Crystal	Symmetry	Case	Method	d_min(P–X) in bulk, X = any neighboring atom, charge state -1 [Å]	Löwdin atomic charge on P in the bulk (q = -1) [e]
ZnS	F-43m	P on S's site at the S core of the 30° Shockley partial, Burgers vector 1/6⟨112⟩, line along ⟨110⟩, glide plane (111), core structure: glide set, unreconstructed, one defect per 15.2 Å of line	DFT-r2SCAN	2.26	-1.49